{"formula": "Mo3Sn2V3", "sg": "R32", "case": "neutral Mo-on-Sn antisite defect (Mo_Sn), 32-atom cell, μi = μi(pure element)", "xc": "mBEEF", "remark": "doubtful: it includes the strain energy of another functional's geometry", "defect formation enthalpy ΔHf [eV]": 0.69}
{"formula": "Al6P5Sb", "sg": "C2", "case": "neutral P-on-Al antisite defect (PAl) (site 2 of 3), 36-atom cell, μi = μi(pure element)", "xc": "mBEEF", "remark": "doubtful: it includes the strain energy of another functional's geometry", "defect formation enthalpy ΔHf [eV]": 3.30}